DFT results

Q: What does SG4 give for a neutral Al-on-C antisite (next to 6 Nb) in TiNb₅Al₂C₄ (P3̄m1) (relative to the pure elements, supercell of 48 atoms) (remark: doubtful: it includes the strain energy of another functional's geometry)?
A: The formation energy is 5.4 eV.

Task: estimate the PET-OMat-S (machine-learned potential) result for a neutral Ga-on-Zn antisite in zinc gallate (Imma) (relative to the pure elements, supercell of 28 atoms).
Answer: formation energy 0.2 eV

Q: What does rMS-RPBEl give for a neutral H interstitial in YAgZrS4 (Imma) (28-atom cell, from the pure elements) (remark: doubtful: it includes the strain energy of another functional's geometry)?
A: The formation energy is 1.2 eV.

Task: estimate the vdW-DF2 result for a neutral S-on-Sn antisite in Cd₂SnS₂Se (P3m1) (relative to the pure elements, supercell of 24 atoms) (remark: doubtful: it includes the strain energy of another functional's geometry).
Answer: formation energy 1.8 eV

Task: estimate the DFT-PBEsol result for a neutral Zn vacancy in LaZnF5 (C2/c) (28-atom cell, from the pure elements).
Answer: formation energy 8.3 eV

Task: estimate the DFT-PBEsol result for neutral C in an interstitial position in ZrOsAs (P31m) (relative to the pure elements, supercell of 27 atoms).
Answer: formation energy 1.0 eV

Q: What does DFT-r2SCAN give for a neutral Al vacancy defect (site 3 of 5) in Ba₂MgAl₇ (P4̄m2) (relative to the pure elements, supercell of 30 atoms)?
A: The formation energy is 1.2 eV.

Q: What does AM05 give for a neutral Mg-on-In antisite in Mg₂NbIn (P4/mmm) (relative to the pure elements, supercell of 32 atoms) (remark: doubtful: it includes the strain energy of another functional's geometry)?
A: The formation energy is 0.8 eV.

Task: estimate the r2SCAN+rVV10 result for a neutral Al vacancy in RuCoNi2Al4 (P4/mmm) (32-atom cell, from the pure elements) (remark: doubtful: it includes the strain energy of another functional's geometry).
Answer: formation energy 3.5 eV

Q: What does WC give for a neutral Ta vacancy defect (15-fold site) in Ta₄Cr₃ (P6/mmm) (Cr-rich environment, 28 atoms per supercell) (remark: doubtful: it includes the strain energy of another functional's geometry)?
A: The formation energy is 4.8 eV.

Task: estimate the DFT-r2SCAN result for a neutral O vacancy defect (site 3 of 3) in barium metavanadate (C2/m) (relative to the pure elements, supercell of 27 atoms) (remark: doubtful: it includes the strain energy of another functional's geometry).
Answer: formation energy 4.6 eV

Q: What does DFT-r2SCAN give for a neutral Zr-on-Sn antisite in ordered Hf₀.₅Zr₀.₅SnS₄ (C2/m) (relative to the pure elements, supercell of 24 atoms)?
A: The formation energy is -4.1 eV.

Task: estimate the DFT-r2SCAN result for a neutral Cu-on-Al antisite (site 3 of 4) in CuAl7 (P4/mmm) (32-atom cell, Al-rich) (remark: doubtful).
Answer: formation energy 0.3 eV

Task: estimate the r2SCAN+D4 result for a neutral Ga-on-P antisite (site 3 of 4) in ordered In₀.₂₅Ga₀.₇₅P₀.₅As₀.₅ (R3m) (relative to the pure elements, supercell of 48 atoms) (remark: doubtful: it includes the strain energy of another functional's geometry).
Answer: formation energy 2.5 eV

Task: estimate the r2SCAN-L result for a neutral Au vacancy defect (next to 1 Ag, 5 Au, 3 In and 1 Sb) in Au₆AgIn₂Sb (Cm) (relative to the pure elements, supercell of 30 atoms) (remark: doubtful: it includes the strain energy of another functional's geometry).
Answer: formation energy 0.0 eV

Q: What does DFT-r2SCAN give for a neutral Zn vacancy defect in MnNi₂Zn (Fm3̄m) (relative to the pure elements, supercell of 32 atoms)?
A: The formation energy is 2.4 eV.

Q: What does DFT-r2SCAN give for a neutral Ni-on-U antisite in UNi₂Al₃ (Cmmm) (relative to the pure elements, supercell of 36 atoms) (remark: doubtful)?
A: The formation energy is 3.3 eV.

Q: What does PET-MAD-S 1.6 (machine-learned potential) give for a neutral Zr vacancy (next to 2 La and 10 Zr) in LaZr8 (I4/mmm) (27-atom cell, Zr-rich)?
A: The formation energy is 1.4 eV.

Q: What does DFT-HSE06 give for a neutral Si-on-Ge antisite (next to 1 Si and 3 Sn) in SnGe4Si9 (R3m) (42-atom cell, from the pure elements) (remark: doubtful: it includes the strain energy of another functional's geometry)?
A: The formation energy is 0.0 eV.

Q: What does DFT-HSE06 give for a neutral As vacancy (next to 6 Ca and 3 Cu) in CaCuAs (P31m) (27-atom cell, from the pure elements) (remark: doubtful: it includes the strain energy of another functional's geometry)?
A: The formation energy is 3.9 eV.

Task: estimate the DFT-r2SCAN result for a neutral Se vacancy defect in CuIn₂S₂Se₂ (C2) (relative to the pure elements, supercell of 35 atoms).
Answer: formation energy 0.9 eV

Task: estimate the DFT-PBEsol result for a neutral Te-on-Ag antisite (site 2 of 2) in Rb2Ag2ZrSe2Te2 (C2) (36-atom cell, from the pure elements).
Answer: formation energy 1.6 eV

Q: What does SevenNet-0 (machine-learned potential) give for a neutral Si-on-Mn antisite in LaMn₂BSi₂ (P4/mmm) (relative to the pure elements, supercell of 24 atoms)?
A: The formation energy is 0.5 eV.

Task: estimate the r2SCAN+D3(BJ)-ATM result for neutral N in an interstitial position in 1T-platinum diselenide (Se-rich environment, 27 atoms per supercell).
Answer: formation energy 3.1 eV